Relaxed structures from a DFT study of P on O's site in MgZnO2 (Pmc21)

They can include metastable forms and reference structures, such as a clean host or a free molecule. Learned potentials proposed many of the starting structures, and made any amorphous part.

A periodic cell (Mg16O31PZn16, charge -1), relaxed in r2SCAN with forces of up to 0.14 eV/Å left:
64
Lattice="-6.5291 5.614 5.1527 -6.5291 5.614 -5.1527 -6.5291 -5.614 5.1527" pbc="T T T"
Mg -6.533 4.286 -2.771
Mg -9.754 4.685 -2.551
O -8.199 3.608 -2.007
O -4.867 3.608 -2.007
O -9.898 6.565 -1.994
Mg -6.534 0.934 -0.056
Mg -9.761 0.943 0.002
Mg -3.306 0.941 0.002
Zn -11.409 3.821 -0.012
Zn -8.089 3.771 -0.025
Zn -4.98 3.769 -0.025
Mg -9.742 6.6 -0.035
Zn -11.344 9.302 -0.023
Mg -13.061 0.963 0.204
O -13.063 10.184 0.42
O -11.346 1.936 0.484
O -8.131 1.863 0.548
O -4.936 1.862 0.547
O -13.063 4.698 0.622
O -9.739 4.728 0.555
O -11.416 7.431 0.579
O -6.534 4.645 0.825
Mg -6.533 -0.93 2.545
Zn -8.109 1.881 2.525
Zn -4.957 1.879 2.523
Zn -14.843 1.967 2.503
Zn -11.281 1.971 2.502
Mg -9.736 4.689 2.518
Mg -9.841 -0.929 2.601
Mg -13.063 4.586 2.589
Zn -14.736 7.36 2.558
Zn -11.386 7.359 2.558
Mg -6.533 4.657 2.8
O -13.061 6.482 3.138
O -8.168 -1.78 3.168
O -4.897 -1.779 3.169
P -13.061 0.881 3.168
O -6.533 0.919 3.182
O -9.697 0.952 3.157
O -8.192 3.726 3.169
O -4.874 3.725 3.167
O -14.78 3.849 3.163
O -11.345 3.851 3.165
O -16.353 6.495 3.208
O -9.768 6.496 3.208
Zn -8.186 -1.798 5.14
Mg -6.533 0.942 5.144
Mg -9.853 0.985 5.116
Zn -14.702 3.726 5.146
Zn -11.426 3.725 5.147
Zn -8.253 3.688 5.131
O -8.248 -3.681 5.638
Mg -13.062 0.963 5.561
O -9.856 -0.887 5.706
O -8.18 1.817 5.732
O -13.064 4.694 5.728
O -16.33 4.701 5.785
O -9.797 4.7 5.786
O -14.743 1.918 5.907
O -11.38 1.917 5.908
Mg -9.859 -0.925 7.67
Zn -14.706 1.928 7.891
Zn -11.414 1.93 7.892
O -13.06 0.954 8.427

A periodic cell (Mg16O31PZn16, charge +1), relaxed in r2SCAN:
64
Lattice="-6.5291 5.614 5.1527 -6.5291 5.614 -5.1527 -6.5291 -5.614 5.1527" pbc="T T T"
Mg -6.457 4.415 -2.598
Mg -9.768 4.661 -2.576
O -4.815 3.615 -1.988
O -8.16 3.693 -2.019
O -9.762 6.547 -2.018
Mg -9.697 0.89 -0.026
Mg -6.505 0.94 -0.03
Zn -8.115 3.74 -0.033
Zn -4.952 3.724 -0.008
Zn -11.422 3.918 0.016
Mg -9.801 6.598 -0.047
Mg -3.276 0.918 0.108
Zn -11.377 9.317 0.055
O -11.384 1.9 0.263
O -8.125 1.855 0.538
O -4.904 1.846 0.602
O -13.089 4.714 0.6
O -9.732 4.73 0.568
O -11.463 7.432 0.596
O -13.071 10.299 0.587
O -6.541 4.55 0.828
Zn -11.211 2 2.249
Mg -6.533 -0.921 2.539
Zn -8.062 1.888 2.514
Mg -9.701 4.702 2.541
Zn -14.711 7.425 2.537
Mg -9.803 -0.934 2.585
Zn -4.88 1.861 2.573
Mg -13.069 4.662 2.556
Zn -11.398 7.364 2.579
Zn -14.667 1.989 2.675
Mg -6.501 4.504 2.777
O -9.688 0.968 3.029
O -11.353 3.841 3.013
O -16.352 6.522 3.146
O -8.147 -1.776 3.224
O -4.904 -1.791 3.155
O -6.494 0.926 3.178
O -8.178 3.717 3.227
O -4.832 3.711 3.241
O -14.748 3.883 3.165
O -13.077 6.524 3.16
O -9.789 6.484 3.3
P -12.741 1.071 3.557
Mg -9.881 0.949 4.978
O -11.822 1.691 4.993
Zn -11.469 3.782 4.977
Mg -6.59 0.964 5.139
Zn -14.707 3.734 5.14
Mg -6.575 -4.669 5.152
Zn -8.204 -1.833 5.202
Zn -8.213 3.707 5.191
O -9.869 -0.874 5.701
O -8.274 1.818 5.711
O -13.051 4.664 5.717
O -8.159 -3.741 5.787
O -9.864 4.612 5.764
O -16.325 4.688 5.783
O -14.837 1.933 5.924
Mg -13.247 0.859 6.053
Mg -9.845 -0.932 7.665
Zn -14.89 2.009 7.894
O -13.086 0.913 8.166
Zn -11.411 1.939 8.301

A periodic cell (Mg16O31PZn16, charge +1, atomic moments summing to 1.3 μB), relaxed in r2SCAN with forces of up to 0.12 eV/Å left:
64
Lattice="-6.5291 5.614 5.1527 -6.5291 5.614 -5.1527 -6.5291 -5.614 5.1527" pbc="T T T"
Mg -6.529 4.208 -2.752
Mg -9.77 4.678 -2.568
O -4.854 3.649 -2.003
O -8.204 3.651 -2.002
O -9.768 6.574 -2.014
Mg -9.776 0.94 -0.005
Mg -3.285 0.941 -0.003
Mg -6.53 0.961 -0.021
Zn -8.126 3.74 -0.012
Zn -4.937 3.74 -0.014
Zn -11.421 3.829 -0.015
Mg -9.761 6.593 -0.034
Zn -11.351 9.332 -0.002
O -11.416 1.903 0.48
O -13.059 10.293 0.495
O -8.162 1.85 0.577
O -4.899 1.851 0.576
O -13.059 4.713 0.615
O -9.757 4.721 0.563
O -11.415 7.459 0.579
O -6.531 4.559 0.796
Zn -14.832 2.055 2.428
Zn -11.28 2.055 2.426
Mg -6.529 -0.922 2.534
Zn -8.145 1.856 2.545
Zn -4.913 1.856 2.545
Mg -9.742 4.689 2.53
Mg -9.818 -0.937 2.584
Mg -13.06 4.675 2.58
Zn -14.732 7.381 2.557
Zn -11.387 7.38 2.557
Mg -6.53 4.536 2.755
O -9.819 0.959 3.139
O -14.738 3.845 3.148
O -11.381 3.844 3.149
O -8.158 -1.788 3.164
O -4.901 -1.788 3.164
O -6.529 0.932 3.174
O -8.208 3.704 3.194
O -4.851 3.705 3.193
O -16.354 6.511 3.195
O -13.059 6.542 3.165
O -9.765 6.511 3.196
P -13.058 0.918 3.339
Mg -6.531 -4.641 5.08
Zn -8.169 -1.785 5.138
Mg -9.829 0.979 5.119
Mg -6.53 0.962 5.142
Zn -14.691 3.753 5.142
Zn -11.427 3.753 5.142
Zn -8.238 3.718 5.151
O -8.175 -3.71 5.633
O -9.834 -0.893 5.715
O -8.174 1.845 5.732
O -13.059 4.701 5.72
O -14.713 1.9 5.81
O -11.406 1.9 5.811
O -16.318 4.704 5.777
O -9.8 4.704 5.777
Mg -13.059 0.886 5.935
Mg -9.848 -0.925 7.681
Zn -14.773 1.967 7.816
Zn -11.347 1.967 7.817
O -13.06 0.917 8.174

A periodic cell (Mg16O31PZn16, charge +3), relaxed in r2SCAN with forces of up to 0.18 eV/Å left:
64
Lattice="-6.5291 5.614 5.1527 -6.5291 5.614 -5.1527 -6.5291 -5.614 5.1527" pbc="T T T"
O -6.668 5.011 -4.131
P -6.94 5.671 -2.591
Mg -9.8 4.812 -2.493
O -4.845 3.551 -2.053
O -7.791 4.332 -2.011
O -9.98 6.66 -1.891
Zn -4.899 3.823 -0.101
Zn -11.063 9.299 -0.126
Mg -6.536 1.013 -0.017
Mg -3.277 0.999 0.018
Zn -11.453 3.783 0.021
Zn -8.089 3.85 0.034
Mg -9.837 6.615 0.049
Mg -9.837 1.001 0.051
O -4.912 1.933 0.524
O -8.181 1.959 0.484
O -11.479 1.897 0.635
O -9.778 4.717 0.558
O -13.061 4.773 0.612
O -6.48 4.725 0.659
O -11.533 7.62 0.724
Mg -12.953 8.789 1.965
Mg -6.511 -0.939 2.541
Zn -14.878 1.896 2.486
Zn -8.147 1.864 2.493
Zn -5.011 1.902 2.485
Mg -9.779 4.528 2.523
Mg -9.819 -0.957 2.61
Zn -11.382 1.758 2.598
Mg -13.042 4.598 2.567
Mg -6.544 4.664 2.608
Zn -14.804 6.976 2.592
Zn -11.154 7.279 2.726
O -8.145 -1.833 3.126
O -14.733 3.758 3.126
O -13.024 6.601 3.124
O -4.852 -1.822 3.193
O -9.728 0.936 3.191
O -6.574 0.929 3.151
O -11.433 3.654 3.16
O -8.134 3.717 3.22
O -4.946 3.759 3.191
O -9.629 6.344 3.217
O -16.439 6.456 3.233
Mg -6.587 -4.476 5.069
Zn -8.176 -1.746 5.1
Mg -6.508 0.98 5.091
Mg -9.732 1.067 5.141
Zn -14.643 3.784 5.125
Zn -8.338 3.878 5.114
Zn -11.428 3.821 5.151
Mg -13.011 1.002 5.509
O -8.232 -3.608 5.634
O -9.803 -0.799 5.709
O -14.706 1.899 5.729
O -11.358 1.946 5.748
O -13.05 4.757 5.712
O -16.262 4.757 5.794
O -7.995 2.085 5.942
O -9.833 4.775 5.853
Mg -9.868 -1.011 7.648
Zn -14.694 1.925 7.745
Zn -11.414 1.953 7.739
O -13.04 0.944 8.268

A periodic cell (Mg16O31PZn16, atomic moments summing to 0.6 μB), relaxed in r2SCAN with forces of up to 0.21 eV/Å left:
64
Lattice="-6.5291 5.614 5.1527 -6.5291 5.614 -5.1527 -6.5291 -5.614 5.1527" pbc="T T T"
Mg -6.493 4.253 -2.721
Mg -9.767 4.679 -2.56
O -8.186 3.645 -2.011
O -4.831 3.612 -1.997
O -9.865 6.562 -2.004
Mg -9.758 0.941 -0.018
Mg -6.527 0.945 -0.033
Mg -3.291 0.937 0.031
Mg -13.058 0.982 0.01
Zn -11.416 3.824 -0.014
Zn -8.117 3.754 -0.023
Zn -4.952 3.751 -0.017
Mg -9.773 6.596 -0.037
Zn -11.357 9.327 0.005
O -11.375 1.914 0.442
O -13.06 10.275 0.505
O -8.142 1.859 0.555
O -4.917 1.858 0.57
O -13.062 4.702 0.621
O -9.75 4.725 0.569
O -11.432 7.451 0.588
O -6.535 4.587 0.802
Zn -11.276 1.955 2.424
Mg -6.532 -0.93 2.546
Zn -8.119 1.872 2.534
Zn -4.947 1.875 2.543
Zn -14.84 2.01 2.525
Mg -9.748 4.666 2.538
Mg -9.812 -0.93 2.598
Mg -13.061 4.623 2.587
Zn -14.721 7.376 2.554
Zn -11.38 7.356 2.565
Mg -6.533 4.588 2.758
O -9.724 0.952 3.147
O -11.372 3.802 3.142
O -8.157 -1.795 3.186
O -4.899 -1.792 3.162
O -6.532 0.919 3.182
O -8.191 3.718 3.194
O -4.869 3.725 3.197
O -14.769 3.865 3.162
O -16.352 6.516 3.183
O -13.057 6.505 3.156
O -9.775 6.478 3.231
P -13.045 0.93 3.262
Mg -6.54 0.948 5.144
Mg -9.843 0.984 5.109
Zn -14.701 3.743 5.147
Zn -11.43 3.74 5.131
Zn -8.182 -1.803 5.16
Zn -8.227 3.714 5.155
O -8.198 -3.709 5.674
O -9.847 -0.889 5.715
O -8.18 1.836 5.733
O -13.062 4.693 5.728
Mg -13.109 0.913 5.791
O -11.424 1.895 5.824
O -16.326 4.71 5.785
O -9.803 4.688 5.783
O -14.77 1.921 5.882
Mg -9.86 -0.919 7.678
Zn -11.381 1.95 7.828
Zn -14.774 1.944 7.866
O -13.068 0.932 8.252

A periodic cell (Mg16O31PZn16, charge +2, atomic moments summing to 0.7 μB), relaxed in r2SCAN:
64
Lattice="-6.5291 5.614 5.1527 -6.5291 5.614 -5.1527 -6.5291 -5.614 5.1527" pbc="T T T"
Mg -6.506 4.037 -3.057
Mg -9.788 4.677 -2.573
O -8.194 3.622 -2.128
O -4.838 3.591 -2.123
O -9.827 6.551 -1.975
O -6.529 5.207 -0.275
Zn -8.225 3.742 -0.178
Zn -4.834 3.74 -0.179
Zn -11.211 9.284 -0.05
Mg -6.529 0.976 -0.004
Mg -9.78 6.595 -0.006
Mg -9.783 0.984 0.062
Mg -3.272 0.984 0.078
Zn -11.424 3.806 0.062
O -13.057 10.254 0.198
O -11.44 1.893 0.635
O -8.136 1.948 0.553
O -4.923 1.946 0.556
O -13.059 4.721 0.639
O -9.727 4.724 0.576
O -11.44 7.465 0.595
Zn -8.132 1.86 2.534
Zn -4.928 1.864 2.535
Mg -9.769 4.659 2.542
Mg -9.797 -0.943 2.582
Mg -6.528 -0.938 2.605
Zn -11.323 1.945 2.615
Mg -13.062 4.646 2.596
Zn -14.728 7.324 2.573
Zn -11.379 7.301 2.575
Zn -14.768 1.941 2.659
O -8.202 3.714 3.133
O -4.859 3.72 3.132
O -8.164 -1.798 3.249
O -4.889 -1.798 3.241
O -9.768 0.933 3.177
O -6.531 0.936 3.167
O -14.72 3.8 3.175
O -11.406 3.786 3.17
O -13.059 6.505 3.187
Mg -6.532 4.614 3.29
O -16.34 6.479 3.259
O -9.771 6.463 3.274
P -13.066 0.449 3.417
Mg -6.531 -4.583 5.14
Mg -9.811 0.979 5.147
Mg -6.532 0.952 5.129
Zn -8.373 3.674 5.107
Zn -8.166 -1.817 5.223
Zn -14.669 3.8 5.16
Zn -11.452 3.797 5.158
O -9.861 -0.89 5.727
O -8.153 1.853 5.746
O -8.144 -3.725 5.812
O -16.297 4.74 5.785
O -13.059 4.731 5.787
O -9.825 4.734 5.785
O -14.799 1.975 5.881
O -11.336 1.966 5.865
Mg -13.069 1.169 6.046
Mg -9.821 -0.948 7.691
Zn -14.858 1.983 7.869
Zn -11.267 1.984 7.856
O -13.06 0.953 8.145

A periodic cell (Mg16O31PZn16, charge +5), relaxed in r2SCAN with forces of up to 0.32 eV/Å left:
64
Lattice="-6.5291 5.614 5.1527 -6.5291 5.614 -5.1527 -6.5291 -5.614 5.1527" pbc="T T T"
Mg -9.72 4.737 -2.536
O -7.761 4.087 -2.109
O -5.296 4.086 -2.108
O -9.791 6.588 -1.925
P -6.529 5.019 -1.625
Zn -11.146 9.414 -0.262
Mg -6.53 0.955 0.028
Zn -11.472 3.79 0.022
O -6.529 4.762 0.003
Mg -9.845 6.682 0.034
O -13.058 10.247 0.011
Mg -9.82 0.965 0.067
Mg -3.238 0.965 0.068
Zn -8.316 3.73 0.368
Zn -4.743 3.729 0.369
O -11.46 1.888 0.621
O -8.163 1.877 0.552
O -4.896 1.876 0.552
O -9.846 4.805 0.597
O -13.058 4.747 0.666
O -11.552 7.69 0.732
Mg -13.059 8.96 1.47
Zn -14.891 2.032 2.531
Zn -11.228 2.031 2.531
Mg -9.865 -0.877 2.616
Mg -6.528 -0.946 2.611
Zn -8.136 1.786 2.552
Zn -4.922 1.786 2.552
Mg -16.263 4.73 2.557
Mg -13.058 4.654 2.62
Mg -9.854 4.731 2.557
Zn -14.752 7.281 2.675
Zn -11.364 7.281 2.676
O -8.227 3.733 2.936
O -4.831 3.733 2.937
Mg -6.529 4.629 3.132
O -8.227 -1.774 3.216
O -4.829 -1.775 3.216
O -6.529 0.935 3.212
O -9.797 0.974 3.227
O -14.689 3.793 3.216
O -11.427 3.793 3.215
O -13.058 6.587 3.194
O -16.361 6.55 3.261
O -9.755 6.551 3.262
Zn -8.442 3.801 4.891
Mg -6.529 -4.601 5.085
Mg -6.529 0.941 5.147
Zn -8.116 -1.824 5.174
Mg -9.743 1.068 5.186
Zn -14.653 3.787 5.21
Zn -11.464 3.787 5.209
O -9.742 -0.809 5.749
O -8.127 -3.726 5.774
O -14.755 1.92 5.799
O -11.362 1.92 5.798
O -16.312 4.723 5.81
O -13.058 4.731 5.804
O -9.805 4.724 5.81
Mg -13.059 1.052 5.93
O -8.035 2.076 5.883
Zn -14.782 2.012 7.789
Zn -11.334 2.012 7.788
O -13.058 0.965 8.067

A periodic cell (Mg16O31PZn16, charge +4, atomic moments summing to 0.6 μB), relaxed in r2SCAN with forces of up to 0.21 eV/Å left:
64
Lattice="-6.5291 5.614 5.1527 -6.5291 5.614 -5.1527 -6.5291 -5.614 5.1527" pbc="T T T"
O -6.662 4.971 -4.093
P -6.958 5.483 -2.579
Mg -9.855 4.777 -2.504
O -4.935 3.628 -2.076
O -7.872 4.251 -2.057
O -9.888 6.64 -1.919
Zn -4.914 3.813 -0.096
Zn -11.067 9.295 -0.113
Mg -9.823 0.983 0.029
Mg -6.524 1.031 -0.024
Zn -11.465 3.799 0.007
Mg -9.838 6.626 0.04
Mg -3.244 0.995 0.058
Zn -8.12 3.841 0.057
O -4.887 1.93 0.526
O -8.184 1.951 0.483
O -11.457 1.899 0.613
O -9.791 4.733 0.55
O -6.503 4.721 0.64
O -13.066 4.761 0.622
O -11.535 7.605 0.723
Mg -12.985 8.649 1.905
Mg -6.546 -0.939 2.534
Zn -8.132 1.854 2.483
Zn -4.972 1.879 2.489
Zn -14.856 1.964 2.522
Zn -11.178 2.009 2.507
Mg -9.747 4.632 2.518
Mg -9.842 -0.946 2.613
Mg -6.532 4.634 2.601
Mg -13.031 4.668 2.576
Zn -14.83 6.965 2.591
Zn -11.12 7.352 2.758
O -6.554 0.93 3.137
O -14.707 3.797 3.142
O -13.029 6.678 3.103
O -8.175 -1.824 3.159
O -4.898 -1.827 3.186
O -9.757 0.95 3.19
O -8.148 3.715 3.189
O -4.937 3.73 3.2
O -11.399 3.783 3.17
O -16.458 6.441 3.22
O -9.609 6.413 3.257
Mg -6.551 -4.514 5.065
Zn -8.165 -1.783 5.132
Mg -6.507 0.95 5.072
Mg -9.755 1.028 5.148
Zn -14.647 3.797 5.143
Zn -8.422 3.785 5.066
Zn -11.443 3.824 5.167
Mg -13.033 1.011 5.601
O -8.163 -3.659 5.725
O -9.809 -0.839 5.707
O -14.722 1.915 5.736
O -11.366 1.944 5.738
O -13.056 4.773 5.708
O -16.271 4.755 5.803
O -8.009 2.043 5.918
O -9.826 4.76 5.853
Mg -9.873 -1.024 7.649
Zn -14.679 1.948 7.749
Zn -11.415 1.953 7.737
O -13.041 0.926 8.248

A periodic cell (Mg16O31PZn16, charge +7), relaxed in r2SCAN with forces of up to 0.52 eV/Å left:
64
Lattice="-6.5291 5.614 5.1527 -6.5291 5.614 -5.1527 -6.5291 -5.614 5.1527" pbc="T T T"
Mg -9.687 4.735 -2.562
O -5.228 4.185 -2.167
O -7.675 4.114 -2.127
O -9.719 6.558 -1.906
P -6.455 4.885 -1.543
Zn -11.1 9.402 -0.345
Mg -6.42 0.935 0.001
Mg -9.782 0.978 -0.025
Zn -11.423 3.787 0.015
O -6.466 4.692 0.013
Mg -12.999 6.544 0.038
Mg -9.786 6.673 0.038
Mg -3.16 0.97 0.076
Zn -8.332 3.739 0.428
O -8.1 1.874 0.49
O -11.404 1.849 0.62
O -4.831 1.861 0.587
Zn -4.631 3.71 0.565
O -9.828 4.811 0.634
O -12.998 4.732 0.68
O -11.474 7.712 0.724
Mg -12.948 8.989 1.415
Zn -7.738 1.913 2.396
Mg -9.826 -1.203 2.463
Zn -11.744 2.071 2.459
Mg -6.48 -0.981 2.62
Zn -4.813 1.721 2.575
Zn -14.779 1.967 2.566
Mg -16.151 4.703 2.576
Mg -13.023 4.691 2.627
Mg -9.833 4.661 2.59
Zn -11.254 7.159 2.606
O -4.779 3.727 2.842
Zn -14.616 7.424 2.824
O -8.172 3.687 2.909
Mg -6.475 4.658 3.069
O -16.271 6.598 3.113
O -8.183 -1.794 3.216
O -4.771 -1.778 3.224
O -11.416 3.74 3.226
O -14.606 3.762 3.215
O -12.958 6.609 3.193
O -6.465 0.894 3.254
O -9.67 6.493 3.274
O -13.005 0.787 3.388
Zn -8.36 3.802 4.889
Mg -6.489 -4.616 5.026
O -6.459 4.62 5.091
Zn -8.048 -1.845 5.182
Zn -14.566 3.786 5.186
Zn -11.408 3.817 5.219
O -9.656 -0.779 5.734
Mg -13.024 1.127 5.715
Mg -9.622 1.135 5.736
O -16.268 4.747 5.732
O -8.046 -3.731 5.788
O -14.738 1.954 5.823
O -11.313 1.952 5.774
O -13.006 4.743 5.82
O -9.735 4.714 5.789
O -7.919 2.121 5.948
Zn -14.697 1.952 7.792
Zn -11.364 2.029 7.782
O -12.997 0.97 8.059

A periodic cell (Mg16O31PZn16, charge +6, atomic moments summing to 0.5 μB), relaxed in r2SCAN with forces of up to 0.54 eV/Å left:
64
Lattice="-6.5291 5.614 5.1527 -6.5291 5.614 -5.1527 -6.5291 -5.614 5.1527" pbc="T T T"
Mg -9.679 4.74 -2.546
O -7.669 4.138 -2.161
O -5.232 4.161 -2.153
O -9.74 6.584 -1.928
P -6.461 4.893 -1.551
Zn -11.085 9.401 -0.341
Mg -6.462 0.948 0.032
Mg -9.775 0.968 0.03
Zn -11.41 3.771 0.024
O -6.476 4.697 0.011
Mg -12.985 6.542 0.009
Mg -9.786 6.671 0.026
Mg -3.165 0.977 0.082
Zn -8.298 3.709 0.535
Zn -4.646 3.71 0.549
O -8.114 1.848 0.572
O -11.396 1.86 0.641
O -4.841 1.862 0.567
O -9.807 4.808 0.623
O -12.99 4.737 0.675
O -11.482 7.704 0.717
Mg -12.963 8.982 1.411
Mg -16.157 4.734 2.543
Mg -9.806 -1 2.554
Mg -6.474 -0.964 2.618
Zn -4.866 1.743 2.564
Zn -8.095 1.764 2.555
Zn -14.739 1.968 2.58
Zn -11.4 1.971 2.554
Mg -12.997 4.645 2.629
Mg -9.826 4.705 2.586
Zn -11.279 7.212 2.632
Zn -14.661 7.312 2.712
O -4.768 3.744 2.84
O -8.166 3.707 2.889
Mg -6.468 4.654 3.07
O -8.178 -1.778 3.218
O -4.772 -1.787 3.218
O -6.512 0.927 3.225
O -11.376 3.74 3.232
O -14.622 3.781 3.213
O -16.289 6.568 3.215
O -12.979 6.593 3.199
O -9.681 6.53 3.272
O -12.975 0.793 3.366
Zn -8.353 3.821 4.873
Mg -6.474 -4.602 5.051
O -6.456 4.626 5.094
Zn -8.039 -1.848 5.182
Zn -14.592 3.794 5.194
Zn -11.401 3.814 5.223
Mg -9.623 1.123 5.365
O -9.667 -0.774 5.702
Mg -13.009 1.123 5.729
O -8.053 -3.728 5.786
O -14.727 1.944 5.802
O -11.284 1.937 5.77
O -16.278 4.727 5.776
O -13.005 4.73 5.813
O -9.726 4.718 5.796
O -7.94 2.099 5.902
Zn -14.704 1.987 7.776
Zn -11.311 2.002 7.769
O -12.998 0.978 8.048

A periodic cell (Mg16O31PZn16, charge -1), relaxed in r2SCAN with forces of up to 0.10 eV/Å left:
64
Lattice="-6.5291 5.614 5.1527 -6.5291 5.614 -5.1527 -6.5291 -5.614 5.1527" pbc="T T T"
Mg -9.754 4.7 -2.586
Mg -6.526 4.698 -2.569
O -8.153 3.76 -1.987
O -4.894 3.759 -2.035
O -9.772 6.572 -2.002
Mg -9.515 0.791 -0.161
Zn -11.423 3.995 -0.093
Mg -6.456 0.947 -0.026
Mg -3.331 0.947 -0.028
Zn -8.213 3.73 0.003
Zn -4.894 3.738 -0.049
Mg -9.771 6.675 -0.047
Zn -11.422 9.445 0.02
O -8.05 1.845 0.567
P -11.422 1.906 0.591
O -4.893 1.875 0.587
O -6.526 4.623 0.592
O -13.108 4.847 0.575
O -9.738 4.848 0.576
O -11.423 7.523 0.551
O -13.138 10.23 0.604
Zn -14.598 1.833 2.541
Zn -8.248 1.833 2.541
Mg -13.014 4.645 2.535
Mg -9.833 4.645 2.535
Mg -6.542 4.563 2.534
Zn -11.423 7.491 2.529
Mg -9.79 -0.917 2.584
Mg -6.562 -0.914 2.566
Zn -4.893 1.865 2.566
Zn -14.628 7.51 2.558
Zn -11.423 1.862 2.809
O -16.227 6.45 3.037
O -4.894 -1.761 3.058
O -14.641 3.73 3.122
O -8.204 3.73 3.122
O -8.163 -1.854 3.165
O -6.544 0.958 3.151
O -4.894 3.747 3.178
O -13.026 6.522 3.169
O -9.82 6.522 3.167
O -11.424 3.811 3.313
O -13.092 0.882 3.363
O -9.753 0.881 3.363
Mg -6.8 -4.823 4.994
Mg -6.546 1.061 5.106
Zn -14.61 3.711 5.103
Zn -8.236 3.712 5.103
Zn -8.105 -1.884 5.155
Mg -13.052 0.917 5.319
Mg -9.793 0.918 5.318
Zn -11.423 3.717 5.278
O -8.267 -3.77 5.719
O -9.791 -0.99 5.745
O -14.679 1.884 5.748
O -8.167 1.886 5.748
O -16.236 4.618 5.757
O -13.064 4.723 5.763
O -9.782 4.723 5.763
O -11.423 1.847 5.877
Mg -9.775 -1.051 7.688
Zn -14.746 1.895 7.712
Zn -11.422 1.864 7.952
O -13.146 0.835 8.191

A periodic cell (Mg16O31PZn16, charge +1), relaxed in r2SCAN with forces of up to 0.19 eV/Å left:
64
Lattice="-6.5291 5.614 5.1527 -6.5291 5.614 -5.1527 -6.5291 -5.614 5.1527" pbc="T T T"
Mg -6.556 4.601 -2.569
Mg -9.713 4.721 -2.59
O -8.171 3.705 -1.987
O -4.896 3.753 -1.985
O -9.803 6.576 -2.005
Zn -11.426 4.059 -0.292
Mg -9.787 6.704 -0.05
Mg -9.601 0.944 0.015
Mg -6.466 0.935 -0.049
Mg -3.329 0.936 -0.05
Zn -8.153 3.748 -0.005
Zn -4.896 3.753 0.019
Zn -11.426 9.431 0.031
O -13.11 4.84 0.453
O -9.742 4.839 0.453
O -8.029 1.87 0.582
O -4.897 1.866 0.556
O -11.425 7.547 0.585
O -13.098 10.326 0.612
O -6.527 4.643 0.684
P -11.428 2.316 1.064
Mg -13.065 4.62 2.407
Mg -9.787 4.62 2.406
Zn -4.896 1.893 2.527
O -11.426 3.42 2.498
Mg -9.765 -1.013 2.582
Mg -6.609 -0.893 2.564
Zn -14.677 1.865 2.553
Zn -8.174 1.864 2.554
Mg -16.316 4.611 2.634
Mg -6.535 4.611 2.634
Zn -14.642 7.448 2.614
Zn -11.425 7.478 2.556
O -4.896 -1.812 2.909
O -6.519 0.962 3.149
O -14.637 3.74 3.149
O -8.214 3.741 3.148
O -13.013 6.444 3.143
O -9.837 6.444 3.142
O -8.151 -1.91 3.167
Zn -11.426 1.402 3.162
O -4.896 3.747 3.211
O -16.322 6.518 3.203
O -13.207 0.794 3.366
O -9.645 0.794 3.367
Zn -8.168 -1.866 5.148
Mg -6.535 1.092 5.103
Zn -14.669 3.742 5.125
Zn -8.182 3.743 5.125
Mg -6.722 -4.671 5.167
Mg -13.153 0.886 5.319
Mg -9.698 0.886 5.32
Zn -11.426 3.705 5.614
O -8.294 -3.744 5.733
O -11.426 1.789 5.683
O -13.055 4.695 5.73
O -9.797 4.695 5.728
O -9.794 -0.971 5.836
O -14.704 1.916 5.801
O -8.147 1.917 5.801
O -16.282 4.712 5.763
Zn -14.738 1.834 7.766
Zn -11.425 1.832 7.794
O -13.057 0.904 8.355

A periodic cell (Mg16O31PZn16, charge +1, atomic moments summing to 1.2 μB), relaxed in r2SCAN with forces of up to 0.13 eV/Å left:
64
Lattice="-6.5291 5.614 5.1527 -6.5291 5.614 -5.1527 -6.5291 -5.614 5.1527" pbc="T T T"
Mg -9.768 4.694 -2.592
Mg -6.534 4.653 -2.57
O -8.174 3.756 -1.988
O -4.894 3.755 -2.023
O -9.78 6.56 -1.991
Mg -9.481 0.678 -0.18
Zn -4.896 3.742 -0.05
Zn -11.439 4.06 -0.085
Mg -6.483 0.985 0.006
Mg -3.305 0.986 0.005
Zn -8.193 3.742 -0.013
Mg -9.777 6.643 -0.029
Zn -11.422 9.359 0.012
O -8.154 1.848 0.576
O -4.894 1.891 0.604
O -6.531 4.637 0.578
O -13.11 4.812 0.594
O -9.753 4.799 0.59
O -11.424 7.477 0.581
O -13.109 10.207 0.61
P -11.408 1.972 0.702
Mg -6.524 4.584 2.521
Mg -9.782 -0.963 2.585
Mg -6.55 -0.92 2.56
Zn -14.668 1.867 2.566
Zn -8.177 1.868 2.567
Zn -4.893 1.873 2.58
Mg -13.054 4.696 2.563
Mg -9.794 4.695 2.56
Zn -14.649 7.515 2.554
Zn -11.423 7.483 2.559
O -4.894 -1.817 3.1
Zn -11.416 1.872 3.055
O -14.664 3.751 3.145
O -8.182 3.753 3.142
O -16.295 6.487 3.072
O -8.142 -1.86 3.167
O -6.535 0.946 3.16
O -11.423 3.8 3.227
O -4.895 3.751 3.18
O -13.055 6.552 3.199
O -9.79 6.551 3.197
O -13.078 0.902 3.261
O -9.76 0.898 3.268
Mg -6.835 -4.922 4.966
Zn -8.129 -1.871 5.142
Mg -6.545 1.037 5.121
Zn -14.612 3.685 5.127
Zn -8.228 3.696 5.124
Mg -13.073 0.903 5.25
Zn -11.421 3.794 5.236
Mg -9.768 0.904 5.255
O -8.164 -3.764 5.728
O -9.791 -0.977 5.733
O -14.672 1.856 5.745
O -11.422 1.866 5.71
O -8.174 1.868 5.747
O -16.26 4.577 5.766
O -13.065 4.73 5.751
O -9.778 4.732 5.75
Mg -9.793 -1.033 7.674
Zn -14.725 1.901 7.704
Zn -11.417 1.878 7.751
O -13.073 0.878 8.221
